DFT results

When the band of the antisymmetric C-H stretch of CH3 bonded to N (the higher in wavenumber of 2 such; one mode per cell) at the reacting site after the step O-H* + (O)2Hf(NEtMe)2* → (O)3Hf(NEtMe)* + HNEtMe (earlier: Hf(NEtMe)4 binds at O-H and loses NEtMe as HNEtMe, then the grafted group loses NEtMe as HNEtMe to another O-H) on amorphous SiO2 with 4.1 OH per nm² (1.5 nm² cell) is calculated with r²SCAN+rVV10 (remark: such values missed their lab check in r2SCAN+rVV10; one small patch, and a learned potential made the glass; the product may have lower forms), the harmonic wavenumber is 3093 cm-1, the anharmonic wavenumber (Morse estimate) is 2959 cm-1 and the harmonic wavenumber with D in place of H is 2290 cm-1.